CsNbOBr4 (C2, No. 5) by r2SCAN+rVV10 -> heat of formation -1.73 eV per atom
Bi0.9Lu0.1VO4 (I41/a, No. 88), substitutionally disordered alloy by r2SCAN meta-GGA -> heat of formation -2.23 eV per atom
Y2AlCrO6 (P21/c, No. 14) by r2SCAN+U -> heat of formation -3.47 eV per atom
Sc0.25Mn0.75S (Fm-3m), random alloy by r2SCAN meta-GGA -> heat of formation -1.31 eV per atom
Ta2V0.75Mg0.25O6 (P42/mnm, No. 136), substitutionally disordered alloy by r2SCAN+U -> heat of formation -3.08 eV per atom
ScHfCoIr (F-43m, No. 216) by r2SCAN meta-GGA -> heat of formation -0.79 eV per atom
ScInSe2 (R3m, No. 160) by r2SCAN+rVV10 -> heat of formation -1.35 eV per atom
Nb2AsS10 (P21212, No. 18) by r2SCAN+rVV10 -> heat of formation -0.59 eV per atom
La4Ge3S12 (R3c, No. 161) by r2SCAN meta-GGA -> heat of formation -1.56 eV per atom
Mg3N2 (Ia-3) by r2SCAN meta-GGA -> heat of formation -0.92 eV per atom [experiment: formation enthalpy = -115.2 kcal/mol (298 K)]
Ca0.5Sc0.5S (Fm-3m, No. 225), substitutionally disordered alloy by r2SCAN meta-GGA -> heat of formation -2.23 eV per atom
LuVO3 perovskite by r2SCAN+U -> heat of formation -3.25 eV per atom
PdCrTe4 (P2/m, No. 10) by r2SCAN+rVV10 -> heat of formation -0.35 eV per atom
LaRh0.5Cu1.5Si2 (I4/mmm, No. 139), substitutionally disordered alloy by r2SCAN meta-GGA -> heat of formation -0.72 eV per atom
Tl3InS2 (C2/m) by r2SCAN+rVV10 -> heat of formation -0.40 eV per atom
Ti2.5Zr2.5Si3 (P63/mcm, No. 193), substitutionally disordered alloy by r2SCAN meta-GGA -> heat of formation -0.78 eV per atom
La8CN3 (C2/m) by r2SCAN+rVV10 -> heat of formation -0.85 eV per atom
NbSeS (R3m, No. 160) by r2SCAN+rVV10 -> heat of formation -1.11 eV per atom
HfMnAl (P63/mmc, No. 194), substitutionally disordered alloy by r2SCAN meta-GGA -> heat of formation -0.38 eV per atom
LaFe0.75Ni0.25O3 (R-3c, No. 167), substitutionally disordered alloy by r2SCAN+U (remark: One of its two starts of the spins gave no result, and may have been far lower, so its energies are only upper limits) -> heat of formation -2.73 eV per atom
YGe0.733Ga0.267 (Cmcm), random alloy by r2SCAN meta-GGA -> heat of formation -0.94 eV per atom
Rb2TbScTe4 (P2/m, No. 10) by r2SCAN+rVV10 -> heat of formation -1.56 eV per atom
Ti3GaC2 MAX phase by r2SCAN meta-GGA -> heat of formation -0.93 eV per atom
cubic double perovskite Sr2AlSbO6 by r2SCAN meta-GGA -> heat of formation -2.79 eV per atom